Calculated properties

diamond cubic Si in Fd-3m, interstitial F next to interstitial O, charge +1
functional: DFT (r2SCAN)
remark: such values missed their lab check; one k-point can split like atoms by about 0.3 eV; the frozen core may make Si's shifts 10 to 20% too large
silicon 2p initial-state chemical shift in binding energy, referenced to the perfect lattice and averaged over the 2 atoms in the lower-valued of 2 distinct sets lying 3.9 Å from the centre of the defect: 0.08 eV
mean Si 2p BE shift vs. defect-free bulk in the initial-state approximation (2 atoms 3.9 Å from the defect centre, higher-valued of 2 groups at this distance): 0.39 eV
initial-state EB(defective) − EB(pristine) for Si 2p, averaged over 2 atoms 4.1 Å from the defect center: 0.35 eV
initial-state Si 2p ΔBE referenced to the defect-free host (1 atom, distance to defect center 4.3 Å, algebraic minimum over 2 nonequivalent sites at that distance): 0.20 eV
mean Si 2p BE shift vs. defect-free bulk in the initial-state approximation (2 atoms 4.3 Å from the defect centre, higher-valued of 2 groups at this distance): 0.34 eV

free-standing (100) slab of polar orthorhombic (Pca21) ZrO₂ with 6 cation layers, polar axis along c, each face with 2 extra O in peroxide form per 26 Å² surface cell
functional: r2SCAN+rVV10
remark: not checked against measurements
surface relaxation of the metal-layer spacing d_1,2 compared with the bulk crystal (first layer outermost, mean of both surfaces): 0.2 %
surface relaxation of the metal-layer spacing d_2,3 compared with the bulk crystal (first layer outermost, mean of both surfaces): 0.7 %
surface relaxation of the metal-layer spacing d_3,4 compared with the bulk crystal (first layer outermost, mean of both surfaces): 0.5 %

reaction Si3H8* + Cl* → SiH3SiH2SiH2* + HCl* on Si-terminated ZrSi2(021) (axes c < a < b)
functional: r2SCAN+rVV10//rev-vdW-DF2
remark: the same calculation in rev-vdW-DF2 missed its lab check; a pose with a barely broken bond is lower; a lower minimum lies just before the saddle; probably too high; only an estimate, as no saddle converged; further bonds break past the saddle
energy barrier measured from the isolated adsorbed reactants: 0.78 eV

gaseous Mo(OMe)4⁺, doublet, cation of: tetramethoxomolybdenum
functional: ωB97X-D3(BJ)
zero point energy (ZPE): 4.590 eV